{"compound": "tantalum manganese germanide (TaMnGe)", "space_group": "#62", "method": "r2SCAN", "mass per unit volume [g/cc]": 11.62, "E_hull (compound itself excluded from the hull) [meV per atom]": -36, "energy of cohesion [eV/atom]": 5.36, "DOS at the Fermi level [per eV per atom]": 0.33}
{"compound": "CsSnIO6", "space_group": "P312", "method": "r2SCAN+rVV10", "mass per unit volume [g/cc]": 4.84, "E_hull (compound itself excluded from the hull) [meV per atom]": 58, "energy of cohesion [eV/atom]": 3.74}
{"compound": "Sb2TeSe2", "space_group": "R-3m", "method": "r2SCAN+D4", "mass per unit volume [g/cc]": 6.02, "E_hull (compound itself excluded from the hull) [meV per atom]": 48}
{"compound": "lithium strontium gold phosphide (LiSr2AuP2)", "space_group": "#187", "method": "r2SCAN+rVV10", "mass per unit volume [g/cc]": 5.45, "E_hull (compound itself excluded from the hull) [meV per atom]": 7, "energy of cohesion [eV/atom]": 3.83}
{"compound": "WICl2", "space_group": "#40", "method": "r2SCAN+U", "mass per unit volume [g/cc]": 5.57}
{"compound": "thulium iridium boride (Tm2Ir5B2)", "space_group": "#166", "method": "PBE", "mass per unit volume [g/cc]": 16.29, "E_hull (compound itself excluded from the hull) [meV per atom]": -19, "DOS at the Fermi level [per eV per atom]": 0.37}
{"compound": "tetragonal spinel ferrous chromite", "method": "r2SCAN", "mass per unit volume [g/cc]": 5.10, "E_hull (compound itself excluded from the hull) [meV per atom]": 6, "expt.": "FeCr2O4 (chromite, spinel, Fd-3m): density 5.09 g/cm³ (298 K)"}
{"compound": "Rb2Ag2SnTe4", "space_group": "P2/c", "method": "r2SCAN+rVV10", "mass per unit volume [g/cc]": 5.45, "E_hull (compound itself excluded from the hull) [meV per atom]": 8, "energy of cohesion [eV/atom]": 2.99}
{"compound": "silver bismuth oxide (AgBiO2)", "space_group": "#15", "method": "r2SCAN", "mass per unit volume [g/cc]": 7.95, "E_hull (compound itself excluded from the hull) [meV per atom]": 74, "energy of cohesion [eV/atom]": 3.50}
{"compound": "chromic sulfide", "space_group": "#12", "method": "r2SCAN", "mass per unit volume [g/cc]": 3.77, "energy of cohesion [eV/atom]": 4.17, "expt.": "Cr2S3 (phase not stated): cohesive energy 4.05 eV per atom (heats of formation); Cr2S3 (rhombohedral, R-3): density 3.77 g/cm³"}
{"compound": "potassium tungsten molybdenum telluride (K2W3Mo3Te6)", "space_group": "#174", "system": "non-spin-polarized", "method": "r2SCAN+rVV10", "mass per unit volume [g/cc]": 5.76, "energy of cohesion [eV/atom]": 4.67}
{"compound": "Ca6Fe17O32", "space_group": "Cm", "method": "r2SCAN+U", "mass per unit volume [g/cc]": 4.22, "E_hull (compound itself excluded from the hull) [meV per atom]": 79}